First-principles data

Calculations on an antiparallel bilayer of H-WTe2 on GaS in AbbA BaB stacking (stacking sequence read from the bottom up, capital letters denote anions, lattice-matched by strain) with LDA (remark: not checked against measurements) yield a calculated electronic band gap of 1.05 eV. Calculations on the gas-phase protonolysis WOF4 + CH3CH(CH3)OH → WO(CH3CH(CH3)O)F3 + HF with ωB97X-D3(BJ) yield an entropy change of the reaction at 298 K and 1 bar of -26.3 J/(mol K) and a zero-point energy difference (products minus reactants) of -6.2 kJ/mol. Calculations on the (Cl_{C} + P_{Si}) complex in 4H-carborundum (4H polytype, charge 0, Cs symmetry, local vibrational mode: the 2nd highest of 3, mostly of atoms other than the defect's P, in a phonon gap) with PBEsol at r2SCAN's lattice (remark: its lab check passed, but had no case like this) yield a harmonic vibrational frequency of 660 cm-1. With optB86b-vdW on r2SCAN geometries, we obtain for vacancy-assisted Nb migration in pentatitanium trisilicide (Ti5Si3) (space group No. 193) (occupying the Ti lattice site, associated with a missing Ti atom) (remark: not checked against measurements; activation energies built on it missed their lab check) a migration barrier E_m (∥ [001]) of 3.02 eV, an upper limit on the migration energy for diffusion in all three dimensions of 3.56 eV and an E_saddle,max (solute hops) − E_min (solute–vacancy pair) of 1.89 eV. Calculations on gaseous MnCp(CO)(SMe2)⁻ (quartet, in loosely held pieces, anion of: carbonyl(cyclopentadienyl)(dimethyl sulfide)manganese) with B2GP-PLYP-D3(BJ)//ωB97X-D3(BJ) (remark: a ground state's spin is unsure) yield a relative electronic energy of the doublet state (quartet = 0) of -0.24 eV. Calculations on NbN (space group Fm-3m) (in compression along [111], other stresses relaxed) with PBEsol (remark: in r2SCAN the structure is unstable, or nearly so, even before it's strained) yield a compressive true stress σ_true at 0.8% compressive strain of 1.57 GPa, a compressive true stress σ_true at 2% compressive strain of 4.23 GPa, a compressive true stress σ_true at 4% compressive strain of 10.0 GPa, a compressive true stress σ_true at 6% compressive strain of 16.6 GPa, a compressive true stress σ_true at 8% compressive strain of 22.2 GPa and a compressive true stress σ_true at 10% compressive strain of 27.5 GPa. With optB88-vdW//rev-vdW-DF2, we obtain for the reaction Ru(CH3)Cp(CO)2* → Ru(cyclo[CCHCHCHCH])(CH3)(CO)2* + H* on Ru(0001) precovered with 7.5 CO per nm² (1.59 nm² cell) (remark: the same calculation in rev-vdW-DF2 missed its lab check on clean surfaces' barriers) an energy barrier for the surface reaction from the adsorbed initial state of 0.78 eV, a transition-state energy relative to the gas-phase reactant of -1.44 eV and a ΔE_a,app (covered − clean), with gas-phase reference states of 0.89 eV. With PBEsol, we obtain for a single Pt adatom on monolayer WS2 under 3% of biaxial tension (remark: the same calculation in r2SCAN+rVV10 missed its lab check on barriers) an E_d (hopping, easiest direction) of 0.872 eV. Calculations on the aqueous cleavage of the Si-Ge bond of SiH2(GeH3)-GeH3 (a cluster model of SiGe) by F⁻ (2 further explicit waters, etchant at 1 mol/L, associative path) with DLPNO-CCSD(T)/CBS//B3LYP-D4 plus ωB97M-V/SMD solvation (remark: this method missed its lab check; no saddle was found, so a constrained structure stands in for it; a structure keeps a stray imaginary mode) yield a relative Gibbs energy of the third transition state (Si-O bond formation, 25 °C, separated reactants = 0) of 56.8 kJ/mol. With r2SCAN molecular dynamics, we obtain for one impact of a neutral 50 eV Ar atom on F-passivated 2×1 Si(100) surface with each dimer atom capped by a single F (incident at 55° from the normal, on a line that passes 1.84 Å from F 1.5 Å above the top and 1.23 Å from F 1.5 Å above the top, slab at 0 K) (remark: one trajectory, not a mean) a maximum depth d_max of Ar below the topmost host atom (negative above it) of 0.97 Å, a nearest approach of the impinging particle to any fluorine atom of 1.56 Å, a nearest approach of the impinging particle to any silicon atom of 1.59 Å, a max. recoil KE of any Si slab atom of 7.18 eV and a max. recoil KE of any F slab atom of 11.97 eV. Calculations on the (Mg_{Zr} + N_{O}) complex in baddeleyite (zirconium(IV) oxide) (charge +2, spin 1/2, on the O site with 3 Zr at a mean 2.09 Å, about C1 symmetry, nucleus: Mg with 4 O at 1.94 to 2.03 Å and 1 N at 2.03 Å, part of the defect, 2.03 Å from the atom with the most spin) with r2SCAN on HSE06 geometries yield a ²⁵Mg quadrupolar coupling constant C_Q of 12.9 MHz and a site spin magnetisation (Voronoi-cell integration) of 0.022 electrons. Calculations on the reaction Ti(N(CH3)2)3(Cp)* → Ti(N(CH3)2)3* + (Cp)* on Si-terminated C54-TiSi2(111) precovered with 2.8 (Cp) per nm² (1.82 nm² cell) with RPBE//rev-vdW-DF2 (remark: the reactant is unbound in this method, so this means little) yield an energy barrier for the surface reaction from the adsorbed initial state of 4.07 eV. Calculations on the recoil ejection of Cl from the surface of reconstructed OH-terminated amorphous Al2O3 after addition of HCl at 0.9 per nm² (T = 0 K, cell area A = 1.11 nm², outward recoil ⊥ surface, Cl bound to 1 surface Al, height −0.34 Å relative to the topmost atom) with r²SCAN (remark: not checked against measurements; a learned potential made the glass) yield a rigid dissociation energy for loss of neutral Cl (no atoms relaxed) of 5.52 eV. Calculations on a single Cu adatom at an A step (with a square microfacet) of Ti(0001) with transition-state theory on r2SCAN+rVV10 with PBEsol's prefactor (remark: this method missed its lab check on barriers; the program warned about an electronic state; only a scale, as the barrier is under 3 kT) yield a rate constant k(25 °C) per path for terrace hops of 1.3e+12 s⁻¹, a rate constant k(100 °C) per path for terrace hops of 1.4e+12 s⁻¹, a rate constant k(250 °C) per path for terrace hops of 1.6e+12 s⁻¹ and a rate constant k(400 °C) per path for terrace hops of 1.7e+12 s⁻¹. Calculations on aluminium arsenide (AlAs) (space group No. 216) (strained along the (100) plane normal, no lateral cell relaxation) with PBEsol yield a true tensile stress at 1.2% strain of 1.29 GPa, a true tensile stress at 3% strain of 3.17 GPa, a true tensile stress at 6% strain of 6.15 GPa, a true tensile stress at 9% strain of 8.94 GPa, a true tensile stress at 12% strain of 11.5 GPa and a true tensile stress at 15% strain of 13.9 GPa. Calculations on polar Pca2₁ ZrO2 containing La on 6.25% of cation sites together with compensating O-site vacancies on 1.56% of O sites ((111) film, +2% biaxial strain, Zr30La2O63 SQS cell, homogeneous polarization switching via Pbcm with O crossing the cation planes) with LDA (remark: not checked against measurements) yield an energy barrier to polarisation reversal, ΔE_b of 136.7 meV per formula unit, an energy of the polarization-reversed state with respect to the starting state, for a fixed dopant arrangement of -1.3 meV per formula unit and a switched charge density along c divided by two (P_s) of 69.8 μC cm⁻². Calculations on the reaction Rh(CH2CHCH2)3* + H* → Rh(CH2CHCH2)2* + CH3CHCH2* on Rh(111) precovered with 5.1 H per nm² (1.57 nm² cell) with RPBE//rev-vdW-DF2 (remark: a lower path, on which other bonds change too, may exist; the path may rise further; only an estimate, as no saddle converged) yield an activation energy E_a (reference: reactants adsorbed separately) of 0.53 eV. Calculations on interstitial O next to interstitial O in β-Si3N4 (space group P63/m) (net spin 0 μB at charge 0 and 1 μB at charge -1, in a metastable form at charge -1) with DD-r2SCAN (remark: a lower electronic state was found; such values missed their lab check) yield a lattice relaxation energy in charge state 0, starting from the relaxed structure of charge state -1 of 1.39 eV, a HR factor, q = 0, starting at the q = -1 geometry of 30, an effective vibrational energy ħΩ of the charge 0 state along the 0/-1 configuration coordinate of 42 meV, a lattice relaxation energy in charge state -1, starting from the relaxed structure of charge state 0 of 1.42 eV, a HR factor, q = -1, starting at the q = 0 geometry of 29 and an effective vibrational energy ħΩ of the charge -1 state along the 0/-1 configuration coordinate of 44 meV. Calculations on Al replacing Ru at the coincidence heterointerface of RuAl(110) and the Si-terminated (111) face of 3C-SiC (interface area per antisite atom 1.64 nm², commensurate at 13:20 surface cells, 16.1° twist, SiC strains 0.8% / -1.3%) with r²SCAN (remark: not checked against measurements; an idealized interface, with no sites tried inside the SiC; the host has moments that may be an artifact) yield a free-surface segregation energy of an antisite atom from a substitutional site in bulk RuAl to the RuAl fracture surface (negative if bound) of -0.99 eV. Calculations on the reaction CH2NC* → CH2* + CN* on Si-terminated Mo5Si3(110) with RPBE//rev-vdW-DF2 (remark: not checked against measurements) yield a surface reaction energy ΔE, each adsorbate in its own cell of -0.35 eV. Calculations on a dangling bond of C3≡Si• type near the SiO2/4H-SiC(1-100) interface (0.2 Å into the 4H-SiC from interface 1, total charge 0, reaction: Si• + H2O → Si-OH + H) with r²SCAN (remark: one path at one site in one model; not checked against measurements) yield an E_TS − E_IS of 1.07 eV. Calculations on a free-standing 1.19 nm thick (111) film of Ag (space group Fm-3m) (5 atomic layers, with 6.9 Cl atoms/nm² adsorbed in an ordered layer on the top face) with RPBE on rescaled r2SCAN geometries (remark: not checked against measurements; the adsorbed atoms are so close that they probably repel and overlap) yield an adsorption energy per Cl atom relative to ½ Cl2 (negative = bound, no ZPE) of -0.80 eV. Calculations on the (B_{Ga} + Ca_{Ga}) complex in wurtzite gallium mononitride (charge 0, spin 1/2, about Cs symmetry, nucleus: Ga with 4 N at 1.88 to 1.96 Å, 1.96 Å from the atom with the most spin, mean of 2 alike) with PBEsol on HSE06 geometries yield a C_Q(⁶⁹Ga) of 16.6 MHz and a site spin magnetisation (Voronoi-cell integration) of -0.001 electrons. Calculations on an ordered monolayer of the carboxylic acid C12H22O2 (R-COOH → RCOO* + ½ H2, R = undec-10-enyl) on clean Cu(100) (areal density 5.26 nm⁻², 2-molecule supercell) with BEEF-vdW on rev-vdW-DF2 geometries (remark: not checked against measurements) yield a reaction energy per molecule relative to the uncoated surface and gas-phase molecules (negative = favorable) of -1.14 eV and a bare-substrate work function of 4.73 eV.